Task: estimate the HISS+SOC result for Mg2CdHgTe4 (space group I-4).
Answer: cell volume per atom 34.0 Å^3/atom

Task: estimate the TASK result for In4AlAs5 (indium aluminum arsenide) (space group I-4m2).
Answer: conduction-band effective mass 0.07 m_0

Q: What does DFT-r2SCAN give for Ag2ZnSiO4 (space group I-4)?
A: The harmonic average of the effective mass of holes over crystal directions is 2.347 m_0.

Task: estimate the r2SCAN+rVV10 result for Sn3O4 (tritin tetroxide) (space group P21/c).
Answer: shortest bond length from O to its first coordination sphere 2.062 angstrom and largest O–ligand distance in the first coordination shell 2.109 angstrom

Q: What does SevenNet-l3i5 (machine-learned potential) give for Sr2AsCl (space group R-3m) (biaxial ε_∥ = +1%, (0001) plane)?
A: The cell volume per atom is 32.2 Å^3/atom.

Q: What does DFT-PBEsol give for intermetallic CaSn2 (space group Fd-3m)?
A: The computed VBM–CBM gap is 0.00 eV.

Q: What does rVV10 give for CaMnBr6 (calcium manganese bromide) (space group C2)?
A: The compression modulus is 15 GPa.

As measured, SrCO3 (strontianite, Pnma) has a formation enthalpy of -1218 kJ/mol (298 K).
Q: What does BEEF-vdW give for SrCO3 (space group Imm2)?
A: The ΔH_f is -2.34 eV atom⁻¹.

Q: What does DFT-r2SCAN give for CdHgZn2S4 (cadmium mercury zinc sulfide) (space group R3m) (uniaxial [11-20] strain of -4.5%, laterally clamped)?
A: The lowest zone-center optical phonon frequency (negative if imaginary) is 19.46 cm-1.

Task: estimate the DFT-PBEsol result for Li2Ta3Nb3O16 (lithium tantalum niobium oxide) (space group C2).
Answer: compression modulus 108 GPa

Task: estimate the DFT-r2SCAN result for Pt5Ge (platinum germanide) (space group C2/m).
Answer: ΔH_f -0.13 eV atom⁻¹

Measurements on ZnGeP2 (I-42d) find a formation enthalpy of -96.7 kJ/mol.
Q: What does SevenNet-l3i5+D3(BJ) (machine-learned potential) give for chalcopyrite zinc germanium phosphide (space group I-42d)?
A: The ΔH_f is -0.19 eV atom⁻¹.